Calculated properties

formula	system	functional	remark	quadrupole coupling C_Q of ²H [MHz]	field-gradient asymmetry η
low-density non-crystalline InGaZnO4 (mass density 4.75 g/cm³)	H atom (of a hydroxyl; nearest O at 0.992 and 1.80 Å; its O has Ga at 1.92 Å (which has 4 O), In at 2.21 Å (5 O)) at interstitial H (charge -1; as a hydroxyl; nearest metals Ga at 2.5 Å, Zn at 2.7 Å, In at 2.8 Å, In at 3.1 Å and In at 3.1 Å)	r2SCAN	such values missed their lab check, which had only other elements; a learned potential made the glass; metals trap two of the electrons, and in HSE06 such forms are almost never as stable as charge +1; includes a lasting rearrangement of the glass	0.216	0.09
a-InGaO (In:Ga = 1:1)	H atom (of a hydroxyl; nearest O at 0.980 and 2.14 Å; its O has In at 2.18 Å (which has 6 O), In at 2.22 Å (6 O), In at 2.38 Å (7 O)) at interstitial H (charge +1; as a hydroxyl; nearest metals In at 2.6 Å, In at 2.7 Å, In at 2.7 Å, In at 3.0 Å and Ga at 3.0 Å)	LAK on r2SCAN geometries	such values missed their lab check, which had only other elements; a learned potential made the glass; includes a lasting rearrangement of the glass	0.253	0.00
a-In–Ga–Zn–O with cation ratio In:Ga:Zn = 1:1:2	H atom (of a hydroxyl; nearest O at 0.990 and 1.81 Å; its O has Ga at 1.85 Å (which has 4 O), In at 2.16 Å (5 O)) at interstitial H (charge +1; as a hydroxyl; nearest metals Ga at 2.4 Å, Ga at 2.6 Å, In at 2.8 Å, Zn at 3.1 Å and In at 3.3 Å)	LAK on r2SCAN geometries	such values missed their lab check, which had only other elements; a learned potential made the glass	0.218	0.09
a-InZnO (In:Zn = 1:2)	H atom (neighbours Zn at 1.78 Å (which has 3 O), In at 1.86 Å (3 O); nearest O at 2.53 and 2.60 Å) at an O vacancy holding two H (charge 0; as two H on metals; the missing O was bonded to 4 In; nearest metals In at 2.3 Å, In at 2.6 Å, In at 2.6 Å, In at 2.8 Å and Zn at 3.0 Å)	LAK on r2SCAN geometries	such values missed their lab check, which had only other elements; a learned potential made the glass	0.045	0.77
amorphous In-Ga-Zn oxide (In:Ga:Zn = 1:2:1)	H atom (neighbours Ga at 1.54 Å (which has 3 O); nearest O at 2.48 and 2.50 Å) at interstitial H (charge -1; as H on metal; nearest metals Ga at 1.5 Å, Ga at 2.7 Å, In at 2.8 Å, Ga at 3.0 Å and Ga at 3.0 Å)	LAK on r2SCAN geometries	such values missed their lab check, which had only other elements; a learned potential made the glass; usually not the lowest form at this charge; includes a lasting rearrangement of the glass	0.084	0.08
a-In–Ga–Zn–O with cation ratio In:Ga:Zn = 1:1:4	H atom (neighbours Zn at 1.67 Å (which has 3 O), Zn at 1.79 Å (4 O); nearest O at 2.96 and 2.98 Å) at an O vacancy holding two H (charge +2; as one H on metal and a hydroxyl; the missing O was bonded to 4 Zn; nearest metals Zn at 2.0 Å, Zn at 2.3 Å, Zn at 2.3 Å, Zn at 2.3 Å and Zn at 3.5 Å)	HSE06 on r2SCAN geometries	such values missed their lab check, which had only other elements; a learned potential made the glass	0.047	0.65
a-In–Ga–Zn–O with cation ratio In:Ga:Zn = 2:1:2	H atom (of a hydroxyl; nearest O at 0.979 and 1.67 Å; its O has Zn at 1.94 Å (which has 4 O), In at 2.06 Å (5 O)) at interstitial H (charge +1; as a hydroxyl; nearest metals Zn at 2.5 Å, Zn at 2.5 Å, Zn at 2.5 Å, In at 2.6 Å and In at 2.7 Å)	r2SCAN	such values missed their lab check, which had only other elements; a learned potential made the glass; the structure isn't a minimum in HSE06	0.242	0.05
a-Ga2O3	H atom (of a hydroxyl; nearest O at 0.994 and 1.69 Å; its O has Ga at 1.86 Å (which has 4 O), Ga at 1.96 Å (5 O)) at interstitial H (charge +1; as a hydroxyl; nearest metals Ga at 2.4 Å, Ga at 2.5 Å, Ga at 2.6 Å, Ga at 2.7 Å and Ga at 3.2 Å)	HSE06 on r2SCAN geometries	such values missed their lab check, which had only other elements; a learned potential made the glass	0.205	0.05
a-InGaO (In:Ga = 3:1)	H atom (of a hydroxyl; nearest O at 0.979 and 1.91 Å; its O has In at 2.17 Å (which has 6 O), Ga at 2.17 Å (6 O), In at 2.34 Å (5 O)) at an O vacancy holding two H (charge +2; as one H on metal and a hydroxyl; the missing O was bonded to 3 In; nearest metals In at 1.8 Å, In at 2.2 Å, In at 2.3 Å, In at 3.7 Å and In at 3.7 Å)	r2SCAN	such values missed their lab check, which had only other elements; a learned potential made the glass	0.257	0.03
a-In–Ga–Zn–O with cation ratio In:Ga:Zn = 3:1:2	H atom (neighbours Zn at 1.67 Å (which has 3 O), In at 1.87 Å (5 O); nearest O at 2.31 and 2.60 Å) at an O vacancy holding one H (charge -1; as H on metal; the missing O was bonded to 2 In and 2 Zn; nearest metals In at 1.3 Å, In at 1.7 Å, In at 2.8 Å, Zn at 3.8 Å and Ga at 3.8 Å)	LAK on r2SCAN geometries	such values missed their lab check, which had only other elements; a learned potential made the glass; metals trap two of the electrons, and in HSE06 such forms are almost never as stable as charge +1	0.077	0.16
a-InZnO (In:Zn = 1:3)	H atom (neighbours Zn at 1.78 Å (which has 3 O), In at 1.90 Å (4 O); nearest O at 2.74 and 2.75 Å) at an O vacancy holding one H (charge +1; as H on metal; the missing O was bonded to 1 In and 3 Zn; nearest metals In at 1.9 Å, Zn at 2.0 Å, Zn at 2.0 Å, Zn at 2.3 Å and Zn at 3.4 Å)	HSE06 on r2SCAN geometries	such values missed their lab check, which had only other elements; a learned potential made the glass; includes a lasting rearrangement of the glass	0.060	0.20
a-In–Ga–Zn–O with cation ratio In:Ga:Zn = 10:1:1	H atom (of a hydroxyl; nearest O at 0.969 and 2.30 Å; its O has In at 2.15 Å (which has 6 O), In at 2.27 Å (5 O), In at 2.48 Å (6 O)) at interstitial H (charge -1; as a hydroxyl; nearest metals In at 2.6 Å, Ga at 2.7 Å, In at 2.7 Å, In at 2.7 Å and In at 2.8 Å)	LAK on r2SCAN geometries	such values missed their lab check, which had only other elements; a learned potential made the glass; it may ionize in a larger cell; metals trap two of the electrons, and in HSE06 such forms are almost never as stable as charge +1	0.291	0.06
amorphous In-Ga-Zn oxide (In:Ga:Zn = 2:1:1)	H atom (neighbours Zn at 1.70 Å (which has 3 O), In at 2.08 Å (5 O), In at 2.17 Å (4 O); nearest O at 2.59 and 2.66 Å) at an O vacancy holding one H (charge +1; as H on metal; the missing O was bonded to 3 In and 1 Zn; nearest metals Zn at 1.9 Å, In at 2.2 Å, In at 2.4 Å, In at 2.6 Å and In at 3.5 Å)	r2SCAN	such values missed their lab check, which had only other elements; a learned potential made the glass	0.043	0.56
a-In–Ga–Zn–O with cation ratio In:Ga:Zn = 3:2:1	H atom (neighbours In at 1.94 Å (which has 5 O), Ga at 2.05 Å (5 O), In at 2.29 Å (5 O); nearest O at 2.59 and 2.61 Å) at an O vacancy holding one H (charge -1; as H on metal; the missing O was bonded to 3 In and 1 Ga; nearest metals Ga at 2.0 Å, In at 2.3 Å, In at 2.3 Å, In at 2.8 Å and Zn at 3.5 Å)	HSE06 on r2SCAN geometries	such values missed their lab check, which had only other elements; a learned potential made the glass; it may ionize in a larger cell; metals trap two of the electrons, and in HSE06 such forms are almost never as stable as charge +1; includes a lasting rearrangement of the glass	0.024	0.56